DFT results

AuSbS2 in Pnma, at 3 GPa | optPBE-vdW | absorption edge at α = 10 μm⁻¹ 1.511 eV | optical reflectance for 589 nm light 47.49 % | refractive index at a wavelength of 589 nm 4.256 | imaginary part of the refractive index at 589 nm 2.190 | refractive index at a wavelength of 193 nm 1.787 | imaginary part of the refractive index at 193 nm 1.969
PtMn₃Fe₂ in P3̄m1 | DFT (LDA) | magnetization M 1.80 μB/atom
PdCo₅ in P3̄m1 | r2SCAN+SOC | calculated VBM–CBM gap 0.00 eV
W₂S₃Se in R3m, 15% unlike-species pairs, R3m ordering | rVV10 | volume 19.2 A^3/atom
CrVB₂ in C2/m | DFT (LDA) | calculated VBM–CBM gap 0.00 eV
TaNiGe in Pnma | DFT-r2SCAN | length of lattice vector a 6.268 Å | cell parameter along the b axis 3.744 Å | cell parameter along the c axis 7.156 Å | mass density 12.35 g/cm^3 | mean NN distance 2.443 Å | d_min(Ni–any atom) 2.324 Å
Y₄CaSrO₈ in F4̄3m, (001) biaxial strain, ε = -2.4% | DFT-PBEsol | harmonic average of the effective mass of holes over crystal directions 1.490 m₀ | total energy per atom referenced to zero strain 8.123 meV/atom | direction-averaged in-plane stress σip (positive for tension) -3.364 GPa
PdPt2AsTe in P21/m | DFT-r2SCAN | density of states within about 0.2 eV of the Fermi energy 0.453 states/eV per atom
Al₄Y₃GdO₁₂ in Pm, constrained to the GdY₃Sc₄O₁₂ lattice | DFT-HSE06 | calculated VBM–CBM gap 6.00 eV
Cd₂MgTe₃ in Imm2 | DFT-r2SCAN | Debye temperature derived from elastic moduli 170.4 K
CrIr3 in Pm-3m, +0.75% uniaxial strain along [111] | OFR2 | density of states within about 0.2 eV of the Fermi energy 0.709 states/eV per atom | mean Fermi velocity ⟨vF⟩ 5.778 10⁵ m/s | spin polarization near EF 40.45 % | largest local magnetic moment (spin contribution) 1.942 μ_B | total energy per atom referenced to zero strain 1.499 meV/atom | σ_uniaxial (tensile > 0) 4.795 GPa
YSiO in R3̄m | G0W0+BSE | median optical transition energy E_med 3.935 eV
Al₅As₄Sb in I4̄, uniaxial strain ∥ [001]: +2.25% | DFT-HSE06 | calculated VBM–CBM gap 1.90 eV
CrPS3 in C2/m, on the lattice of CrPSe3 | DFT (LDA) | density of states within about 0.2 eV of the Fermi energy 0.364 states/eV per atom | spin polarization near EF -32.91 % | largest local magnetic moment (spin contribution) 3.043 μ_B
Ba₉Ge₄O in I4/m, uniaxial strain ∥ [001]: +0.5% | DFT-HSE06 | calculated VBM–CBM gap 0.39 eV
Cs2AgBiBr6 in Fm-3m, at 3 GPa | PBE0@PBE | calculated VBM–CBM gap 2.54 eV; vs lab value: Cs2AgBiBr6 (double perovskite, Fm-3m) at ambient pressure: band gap 2.19 eV